ordered Sn₀.₇₅Ge₀.₂₅O₂ in C2/m, (001) in-plane biaxial strain of +3%
functional: GGA-PBEsol
distance from Ge to its farthest first-shell neighbor: 1.957 angstrom
perpendicular strain ε_⊥ along the (001) normal: -3.656 %

orthorhombic dicalcium germanide
functional: r²SCAN
distance from Ge to its farthest first-shell neighbor: 3.580 angstrom

SnSi₅Ge₆ in Pmm2, -1.5% axial strain in the [100] direction
functional: GGA-PBEsol
distance from Ge to its farthest first-shell neighbor: 2.608 angstrom
average Poisson strain: 0.299 %

ordered Si₀.₁₂₅Ge₀.₈₇₅ in Amm2
functional: GGA-PBE
distance from Ge to its farthest first-shell neighbor: 2.502 angstrom

NbSi₃C₂Ge₂ in Amm2
functional: GGA-PBEsol
distance from Ge to its farthest first-shell neighbor: 2.571 angstrom

CoNi3GeSi3 in Pm, +2% biaxial strain in the (010) plane
functional: r²SCAN
distance from Ge to its farthest first-shell neighbor: 2.644 angstrom
perpendicular strain ε_⊥ along the (010) normal: -3.320 %

Si₈C₇Ge in Pm, (001) in-plane biaxial strain of -1%
functional: GGA-PBE
distance from Ge to its farthest first-shell neighbor: 2.254 angstrom
perpendicular strain ε_⊥ along the (001) normal: 0.305 %

Zn2GeSiN4 in Pc, +2% uniaxial strain along [001]
functional: GGA-PBEsol
distance from Ge to its farthest first-shell neighbor: 1.867 angstrom
average Poisson strain: -0.477 %

Si₂GeO₆ in C2, (001) in-plane biaxial strain of -3%
functional: GGA-PBEsol
distance from Ge to its farthest first-shell neighbor: 1.760 angstrom
perpendicular strain ε_⊥ along the (001) normal: 1.149 %

Ca₂CdGe in Fmmm, +1% axial strain in the [001] direction
functional: GGA-PBE
distance from Ge to its farthest first-shell neighbor: 3.304 angstrom
average Poisson strain: -0.207 %

Y₂Ru₂GeSi in Pmn2₁, +1.5% axial strain in the [100] direction
functional: GGA-PBE
distance from Ge to its farthest first-shell neighbor: 2.584 angstrom
average Poisson strain: -0.580 %

ordered Ge₀.₃₁₂₅Si₀.₆₈₇₅ in Pm, (010) in-plane biaxial strain of -1%
functional: r²SCAN
distance from Ge to its farthest first-shell neighbor: 2.431 angstrom
perpendicular strain ε_⊥ along the (010) normal: 0.446 %

Ge3Si13 in Cm, +0.8% biaxial strain in the (001) plane
functional: GGA-PBE
distance from Ge to its farthest first-shell neighbor: 2.493 angstrom
perpendicular strain ε_⊥ along the (001) normal: -0.470 %

ordered Ge₀.₂₅Si₀.₇₅O₂ in C2/m, (010) in-plane biaxial strain of -1%
functional: r²SCAN
distance from Ge to its farthest first-shell neighbor: 1.870 angstrom
perpendicular strain ε_⊥ along the (010) normal: 0.559 %

ordered Ge₀.₈Si₀.₂ in Imma, (010) in-plane biaxial strain of -0.75%
functional: GGA-PBEsol
distance from Ge to its farthest first-shell neighbor: 2.448 angstrom
perpendicular strain ε_⊥ along the (010) normal: 0.377 %

ordered Sn₀.₅Ge₀.₅O₂ in Cmmm, +0.5% axial strain in the [100] direction
functional: GGA-PBE
distance from Ge to its farthest first-shell neighbor: 1.961 angstrom
average Poisson strain: -0.081 %

TiGeSi₂N₄O₂ in P1, +1% axial strain in the [010] direction
functional: GGA-PBE
distance from Ge to its farthest first-shell neighbor: 1.860 angstrom
average Poisson strain: -0.296 %

GeSi₁₁ in Pmm2, +2% axial strain in the [010] direction
functional: GGA-PBEsol
distance from Ge to its farthest first-shell neighbor: 2.421 angstrom
average Poisson strain: -0.450 %

ordered NiSi₀.₂₅Ge₀.₇₅ in Pm, (001) in-plane biaxial strain of -2%
functional: GGA-PBE
distance from Ge to its farthest first-shell neighbor: 2.785 angstrom
perpendicular strain ε_⊥ along the (001) normal: 2.116 %

Ge2Bi2Te5 in Cm, -0.8% biaxial strain in the (001) plane
functional: GGA-PBE
distance from Ge to its farthest first-shell neighbor: 3.437 angstrom
perpendicular strain ε_⊥ along the (001) normal: 0.383 %

TiVSiGe in Pm, (010) in-plane biaxial strain of -0.8%
functional: GGA-PBEsol
distance from Ge to its farthest first-shell neighbor: 2.912 angstrom
perpendicular strain ε_⊥ along the (010) normal: 0.922 %

ordered Sn₀.₅Ge₀.₅ in Imm2, (100) in-plane biaxial strain of +1.2%
functional: GGA-PBEsol
distance from Ge to its farthest first-shell neighbor: 2.667 angstrom
perpendicular strain ε_⊥ along the (100) normal: -0.995 %

PtPdGeSi in P21/m, +0.5% biaxial strain in the (001) plane
functional: GGA-PBE
distance from Ge to its farthest first-shell neighbor: 2.985 angstrom
perpendicular strain ε_⊥ along the (001) normal: -0.568 %

ordered PdSi₀.₂₅Ge₀.₇₅ in Pm, at 10 gigapascals
functional: r²SCAN
distance from Ge to its farthest first-shell neighbor: 2.815 angstrom
relative volume change: -5.845 %